Simulation summary

La17RuScSi18Zn17 [Cm] by r²SCAN -> calculated band gap 0.00 eV
Mo2Ni6O17Sb2 [R32] by r²SCAN+U+rVV10 (remark: the magnetic order is undecided) -> highest magnetic moment on any atom 1.70 Bohr magnetons, saturation magnetisation μ_0M_s 0.00 T, min(E_non-FM) − EFM -14 meV per magnetic atom
BiPb3Te4 [Pm-3m] by r²SCAN+rVV10 -> volume 34.2 Å³/atom
Al3IrS6 [Cc] by r²SCAN+rVV10 -> shear elastic modulus 39 GPa, E 96 GPa
B2 AlRu, (1 0 0) facet by PBEsol -> specific surface energy 2.93 J m-2
Sr2CaAlO4F [P4/mbm], (201) surface by r²SCAN -> specific surface energy 1.10 J m-2
MgS2SeSi [Cmc2_1] by rev-vdW-DF2 -> calculated density 2.99 g/cm³, energy relative to the most stable decomposition products 24 meV atom⁻¹
Be4ThN4 [I41/amd] by r²SCAN -> volume 9.6 Å³/atom